Calculated properties

crystal; space group; method; RPA-calculated compound formation energy ΔEf per Ca [eV]
Al₂Ca₅; Ibam; derived from the RPA on formation and cohesion (on r²SCAN's orbitals); -0.20